Calculated properties

Within LC-ωPBE-D3(BJ)/SMD//B3LYP-D4, AcOOH-mediated oxidation of the silicon model compound SiH2(OH)–SiH2OH at its Si–Si bond in water (explicit solvation by 3 extra waters, 1 molar etchant, oxidation in more than one elementary step) (remark: this method missed its lab check) is found to have a Gibbs energy of the reactant complex relative to the separated reactants (25 °C) of 21.1 kJ/mol, a Gibbs energy of the first transition state relative to the separated reactants (Si-O forms and 2 H transfers, 25 °C) of 62.2 kJ/mol, a Gibbs energy of the intermediate relative to the separated reactants (adduct, 25 °C) of 63.0 kJ/mol, a Gibbs energy of the second transition state relative to the separated reactants (Si-O forms, Si-Si breaks and O-O breaks, 25 °C) of 87.8 kJ/mol and a Gibbs energy of the product complex relative to the separated reactants (25 °C) of -551.5 kJ/mol.
the aqueous cleavage of the Si-Si bond of SiF-Si at a corner of a ten-atom cage cut from silicon and capped with H, as on a (111) face (a cluster model of silicon) by HF (explicit solvation by 3 further H2O, 1 mol dm⁻³ etchant, by an associative mechanism) was studied in r2SCAN-D4/SMD//B3LYP-D4 (remark: this method missed its lab check), where its Gibbs energy of the reactant complex relative to the separated reactants (25 °C) equals 26.6 kJ/mol, its Gibbs energy of the first transition state relative to the separated reactants (Si-F forms and 2 H transfers, 25 °C) equals 48.2 kJ/mol, its Gibbs energy of the first intermediate relative to the separated reactants (adduct, 25 °C) equals 50.8 kJ/mol, its Gibbs energy of the second intermediate relative to the separated reactants (with the bond broken and a new group on the center, 25 °C) equals 89.5 kJ/mol, its Gibbs energy of the third transition state relative to the separated reactants (H transfer, 25 °C) equals 103.9 kJ/mol and its Gibbs energy of the product complex relative to the separated reactants (25 °C) equals -37.1 kJ/mol.
the aqueous cleavage of the Si-Si bond of Si(OH)3-SiH3 (a cluster model of silicon) by NH3 (3 further explicit waters, etchant at 1 mol/L, associative path) was studied in r2SCAN-D4/SMD//B3LYP-D4 (remark: this method missed its lab check), where its Gibbs energy of the reactant complex relative to the separated reactants (25 °C) equals 4.0 kJ/mol, its Gibbs energy of the first transition state relative to the separated reactants (Si-N forms, 25 °C) equals 49.1 kJ/mol, its Gibbs energy of the first intermediate relative to the separated reactants (adduct, 25 °C) equals 42.9 kJ/mol, its Gibbs energy of the second transition state relative to the separated reactants (Si-Si breaks, 25 °C) equals 96.5 kJ/mol, its Gibbs energy of the second intermediate relative to the separated reactants (with the bond broken and a new group on the center, 25 °C) equals 70.9 kJ/mol and its Gibbs energy of the third transition state relative to the separated reactants (H transfer, 25 °C) equals 67.2 kJ/mol.
the aqueous cleavage of the Si-Si bond of SiH2(OH)-SiH2BH3⁻ (a cluster model of boron-doped silicon) by water (direct reaction in pure water with 3 more waters included explicitly, no intermediate adduct) was studied in PBE0-D3(BJ)/SMD//B3LYP-D4 (remark: this method missed its lab check), where its Gibbs energy of the reactant complex relative to the separated reactants (25 °C) equals 11.8 kJ/mol, its Gibbs energy of the transition state relative to the separated reactants (Si-O forms, Si-Si breaks and 4 H transfers, 25 °C) equals 166.1 kJ/mol and its Gibbs energy of the product complex relative to the separated reactants (25 °C) equals -77.1 kJ/mol.
Si-Si bond cleavage in Si(SiH3)2F-SiH3 (a cluster model of silicon) by OH⁻ in aqueous solution (explicit solvation by 3 further H2O, 1 mol dm⁻³ etchant, by an associative mechanism) was studied in ωB97M-V/C-PCM//B3LYP-D4 (remark: this method missed its lab check), where its Gibbs energy of the reactant complex relative to the separated reactants (25 °C) equals 15.7 kJ/mol, its Gibbs energy of the first intermediate relative to the separated reactants (adduct, 25 °C) equals -20.2 kJ/mol, its Gibbs energy of the second intermediate relative to the separated reactants (with the bond broken and a new group on the center, 25 °C) equals 0.1 kJ/mol, its Gibbs energy of the third transition state relative to the separated reactants (H transfer, 25 °C) equals -0.8 kJ/mol and its Gibbs energy of the product complex relative to the separated reactants (25 °C) equals -107.8 kJ/mol.
Si-O bond breaking by HF + H3O⁺ (aqueous, SiO_xN_y cluster model Si(NHSiH3)2(OH)-OSiH3) (1 M pre-complexed etchant, +3 explicit H2O, associative route) was studied in ωB97M-V/C-PCM//B3LYP-D4 (remark: this method missed its lab check), where its Gibbs energy of the reactant complex relative to the separated reactants (25 °C) equals 7.4 kJ/mol, its Gibbs energy of the first transition state relative to the separated reactants (Si-F forms and H transfer, 25 °C) equals 22.2 kJ/mol, its Gibbs energy of the first intermediate relative to the separated reactants (adduct, 25 °C) equals -14.4 kJ/mol, its Gibbs energy of the second transition state relative to the separated reactants (H transfer, 25 °C) equals -1.0 kJ/mol, its Gibbs energy of the second intermediate relative to the separated reactants (adduct, 25 °C) equals -41.0 kJ/mol and its Gibbs energy of the third transition state relative to the separated reactants (Si-O forms, 25 °C) equals -24.2 kJ/mol.
the cleavage of the Si–O bond in the borosilicate glass model cluster SiF3-OB(OH)2 by aqueous HF (explicit solvation by 3 further H2O, 1 mol dm⁻³ etchant, by an associative mechanism) was studied in ωB97M-V/C-PCM//B3LYP-D4 (remark: this method missed its lab check), where its Gibbs energy of the reactant complex relative to the separated reactants (25 °C) equals 32.6 kJ/mol, its Gibbs energy of the first transition state relative to the separated reactants (Si-F forms and H transfer, 25 °C) equals 37.1 kJ/mol, its Gibbs energy of the first intermediate relative to the separated reactants (adduct, 25 °C) equals 6.3 kJ/mol, its Gibbs energy of the second transition state relative to the separated reactants (Si-O forms and H transfer, 25 °C) equals 34.2 kJ/mol, its Gibbs energy of the second intermediate relative to the separated reactants (adduct, 25 °C) equals 15.4 kJ/mol and its Gibbs energy of the third intermediate relative to the separated reactants (adduct, 25 °C) equals -2.3 kJ/mol.
the hydrolytic scission of the Si–N linkage of Si(NH2)2F-NHSiH3, a molecular model of silicon nitride, facilitated by F⁻ in aqueous medium (explicit solvation by 3 further H2O, 1 mol dm⁻³ etchant, by an associative mechanism) was studied in PBE0-D3(BJ)/SMD//B3LYP-D4 (remark: this method missed its lab check), where its Gibbs energy of the reactant complex relative to the separated reactants (25 °C) equals 17.3 kJ/mol, its Gibbs energy of the first transition state relative to the separated reactants (Si-O forms and H transfer, 25 °C) equals 63.6 kJ/mol, its Gibbs energy of the first intermediate relative to the separated reactants (adduct, 25 °C) equals 39.4 kJ/mol, its Gibbs energy of the second transition state relative to the separated reactants (2 H transfers, 25 °C) equals 42.6 kJ/mol, its Gibbs energy of the second intermediate relative to the separated reactants (adduct, 25 °C) equals -15.3 kJ/mol and its Gibbs energy of the third transition state relative to the separated reactants (2 H transfers, 25 °C) equals 45.4 kJ/mol.
Within PBE0-D3(BJ)/SMD//B3LYP-D4, the aqueous cleavage of the Si-O bond of Si(OSi(OH)3)2(OH)-OSi(OH)3 (a cluster model of SiO2) by F⁻ (explicit solvation by 3 further H2O, 1 mol dm⁻³ etchant, by an associative mechanism) (remark: this method missed its lab check) is found to have a Gibbs energy of the reactant complex relative to the separated reactants (25 °C) of -13.4 kJ/mol, a Gibbs energy of the first transition state relative to the separated reactants (Si-F forms, 25 °C) of 35.1 kJ/mol, a Gibbs energy of the intermediate relative to the separated reactants (adduct, 25 °C) of 26.3 kJ/mol, a Gibbs energy of the second transition state relative to the separated reactants (Si-O breaks, 25 °C) of 53.5 kJ/mol and a Gibbs energy of the product complex relative to the separated reactants (25 °C) of 10.5 kJ/mol.
hydrolytic cleavage of the silicon–carbon bond in Si(OH)3-C(SiH3)3 (a molecular model for SiC or SiCO) by H3O⁺ in aqueous acid (explicit solvation by 3 further H2O, 1 mol dm⁻³ etchant, by an associative mechanism) was studied in LC-ωPBE-D3(BJ)/SMD//B3LYP-D4 (remark: this method missed its lab check; probably too high, as the hydronium must stay beside the bond), where its Gibbs energy of the reactant complex relative to the separated reactants (25 °C) equals 31.3 kJ/mol, its Gibbs energy of the first transition state relative to the separated reactants (Si-O forms, 25 °C) equals 97.7 kJ/mol, its Gibbs energy of the second transition state relative to the separated reactants (Si-C breaks and 3 H transfers, 25 °C) equals 186.9 kJ/mol and its Gibbs energy of the product complex relative to the separated reactants (25 °C) equals -27.1 kJ/mol.
Si–C bond cleavage in the SiC or SiCO cluster model Si(OH)3-CH2SiH3 by NH2O⁻ in aqueous solution (explicit solvation by 3 further H2O, 1 mol dm⁻³ etchant, by an associative mechanism) was studied in ωB97M-V/SMD//B3LYP-D4 (remark: this method missed its lab check), where its Gibbs energy of the reactant complex relative to the separated reactants (25 °C) equals -24.5 kJ/mol, its Gibbs energy of the first transition state relative to the separated reactants (Si-O forms, 25 °C) equals 19.3 kJ/mol, its Gibbs energy of the intermediate relative to the separated reactants (adduct, 25 °C) equals 9.6 kJ/mol, its Gibbs energy of the second transition state relative to the separated reactants (Si-C breaks and H transfer, 25 °C) equals 100.3 kJ/mol and its Gibbs energy of the product complex relative to the separated reactants (25 °C) equals -89.6 kJ/mol.
the aqueous cleavage of the Si-Cl bond of Si(SiH3)3-Cl (a cluster model of silicon after a halogen's etch) by water (helped by HF) (3 further explicit waters, etchant at 1 mol/L, associative path) was studied in ωB97M-V/SMD//B3LYP-D4 (remark: this method missed its lab check), where its Gibbs energy of the reactant complex relative to the separated reactants (25 °C) equals 27.5 kJ/mol, its Gibbs energy of the intermediate relative to the separated reactants (adduct, 25 °C) equals 28.9 kJ/mol, its Gibbs energy of the second transition state relative to the separated reactants (Si-Cl breaks and H transfer, 25 °C) equals 32.8 kJ/mol and its Gibbs energy of the product complex relative to the separated reactants (25 °C) equals 23.9 kJ/mol.
Ta-O bond breaking by HCl(aq) in Ta2O5 modeled as a TaO(OH)2-OTaO(OH)2 cluster (with 3 extra waters treated explicitly, 1 mol L⁻¹ preassembled etchant, metal first coordinates the incoming group) was studied in r2SCAN-D4/SMD//B3LYP-D4 (remark: this method missed its lab check; includes the metal's uptake of water; the metal may hold too few waters; forms with a further bridge, which can be much lower, were left out), where its Gibbs energy of the reactant complex relative to the separated reactants (25 °C) equals -84.6 kJ/mol, its Gibbs energy of the first transition state relative to the separated reactants (Ta-Cl forms, 25 °C) equals -47.1 kJ/mol, its Gibbs energy of the intermediate relative to the separated reactants (with the bond whole and a new group other than water on the metal, 25 °C) equals -77.5 kJ/mol and its Gibbs energy of the product complex relative to the separated reactants (25 °C) equals -61.1 kJ/mol.
Within ωB97M-V/C-PCM//B3LYP-D4, the aqueous cleavage of the Si-N bond of Si(NHSiH3)(NH2)2-NH2 (a cluster model of silicon nitride) by HF2⁻ (3 further explicit waters, etchant at 1 mol/L, associative path) (remark: this method missed its lab check) is found to have a Gibbs energy of the reactant complex relative to the separated reactants (25 °C) of 34.2 kJ/mol, a Gibbs energy of the first transition state relative to the separated reactants (Si-F forms, 25 °C) of 47.4 kJ/mol, a Gibbs energy of the intermediate relative to the separated reactants (adduct, 25 °C) of -9.7 kJ/mol, a Gibbs energy of the second transition state relative to the separated reactants (Si-N breaks, 25 °C) of -1.7 kJ/mol and a Gibbs energy of the product complex relative to the separated reactants (25 °C) of -16.7 kJ/mol.
Within ωB97M-V/C-PCM//B3LYP-D4, Ge–H bond oxidation in Ge(GeH3)F2-H (germanium cluster model) by aqueous peracetic acid (PAA) (one-step oxidation, [etchant] = 1 M, 3 extra explicit H2O) (remark: this method missed its lab check) is found to have a Gibbs energy of the reactant complex relative to the separated reactants (25 °C) of 23.4 kJ/mol and a Gibbs energy of the product complex relative to the separated reactants (25 °C) of -355.5 kJ/mol.
the aqueous cleavage of the Si-O bond of SiH2(OSiH3)-OSiH3 (a cluster model of hydrogen silsesquioxane) by water (helped by H3PO4) (3 further explicit waters, etchant at 1 mol/L, associative path) was studied in LC-ωPBE-D3(BJ)/SMD//B3LYP-D4 (remark: this method missed its lab check), where its Gibbs energy of the reactant complex relative to the separated reactants (25 °C) equals 34.2 kJ/mol, its Gibbs energy of the first transition state relative to the separated reactants (Si-O forms and 3 H transfers, 25 °C) equals 71.9 kJ/mol, its Gibbs energy of the intermediate relative to the separated reactants (adduct, 25 °C) equals 71.8 kJ/mol and its Gibbs energy of the product complex relative to the separated reactants (25 °C) equals 35.4 kJ/mol.